compound, symmetry, theory, result
Pb₃CdSnS₅, "R3m, #160", MACE-MPA-0 (machine-learned potential), formation energy from the elements -0.50 eV per atom
BaMgCu₂P₂, "P3̄m1, #164", OFR2, theoretical E_gap 0.00 eV